- KVO3·H2O [Pna2_1, orthorhombic], compare: mixture: LDA against the same mixture energy in LDA above the mixture of its competing phases 17 meV per atom
- V3AsN [Cmcm, orthorhombic], compare: mixture: LDA against the same mixture energy in LDA above the mixture of its competing phases 16 meV per atom
- CrOBr (chromium oxybromide) [Pmmn, orthorhombic], compare: mixture: LDA against the same mixture energy in LDA above the mixture of its competing phases 100 meV per atom
- LiMgPtSb [F-43m], compare: mixture: LDA against the same mixture energy in LDA above the mixture of its competing phases 88 meV per atom